First-principles data

## MgZnO2 (I41/amd)
r²SCAN results
ρ_calc: 5.31 g/cm^3
energy above the convex hull of competing phases: 46 meV/atom
E_coh per atom: 4.47 eV/atom

## Ba3 La1 Pd3 Si20 (Pm-3n, cubic)
r²SCAN results
formation enthalpy: -0.37 eV/atom